compound, space group, system, functional, remark, result
VSi2 (vanadium disilicide), P6222, "1/3[11-20](0001) slip, slip between atomic layers separated by 2.11 Å", RPBE on r2SCAN geometries, not checked against measurements, unstable SFE with out-of-plane relaxation only 2009 mJ/m²
"disordered RuO2 layer on Ru(0001), with 3.8 OH per nm² (a model of ruthenium's native oxide)", -, "MoCl5 adsorbed on a full inhibitor layer of bis(dimethylamino)dimethylsilane (bound by SiMe2(NMe2)2 + H* → SiC4H12N* + C2H7N; 1.9 per nm²), less one molecule per cell,, 1.57 nm² cell", optB88-vdW//r2SCAN+rVV10, not checked against measurements; includes a rearrangement of the surface; its electronic state is in doubt; one patch of a glass that a learned potential made, ΔE_ads for the molecularly adsorbed state (negative = stable) -2.98 eV